Simulation summary

## Ti$_{3}$Mn$_{2}$Ag [P4/mmm]
DFT-r2SCAN results
resistivity at 300 K: 29 μΩ cm

## Ag$_{3}$BiSe$_{4}$ [I-42m]
DFT-r2SCAN results
resistivity at 300 K: 140 μΩ cm